Simulation summary

## La3Cu3Sb4 in I-43d
r²SCAN's bands fitted to HSE06's (with spin-orbit coupling) results
band gap of the bands used, in HSE06 with spin-orbit coupling: 0.41 eV

## yttrium thorium arsenide (YThAs2) in #141, (100) surface plane
r²SCAN+rVV10 results
work function: 3.09 eV

## lanthanum gallium oxide (La4Ga6O15) in #46, (011) surface plane
r2SCAN meta-GGA results
surface energy: 1.21 J/m²

## BLiMgN2 in #119
r²SCANh results
volume: 12.5 Å³ per atom

## Zr7O11N2 in P1
a calculation of effective masses (r²SCAN on HSE06's structure, without spin-orbit coupling) results
remark: or more
hole mass in the heaviest direction: 50 mₑ

## LiNbO3-type O3SnZn
HSE06, of the electrons alone, at long wavelengths results
birefringence: 0.031
refractive index: 2.007

## Hg2SnSiAs4 in I-4, (103) surface
r²SCAN+rVV10 results
surface energy: 0.66 J/m²

## silver zinc aluminum telluride (AgZn2AlTe4) in #121, (102) surface plane
r2SCAN meta-GGA results
ionization potential: 5.44 eV

## Sc2O2S in P63/mmc
full matrix elements in PBEsol, on HSE06's bands results
electron mobility from full matrix elements: 73 cm²/(V s)
hole mobility from full matrix elements: 30 cm²/(V s)

## As2BiO8Y in #119
r2SCAN meta-GGA results
density: 5.83 g/cm³
energy above competing phases: 13 meV/atom
cohesive energy: 4.92 eV/atom

## intermetallic HfAu3 in #59
r2SCAN meta-GGA results
volume: 18.0 Å³ per atom

## SrCu3Mn4O12 in Im-3, temperature: 300
Boltzmann equation in the hybrid HSE06 results
mean width of the phonons, as a share of their frequency, at 300 K by the Boltzmann equation in HSE06: 0.93 %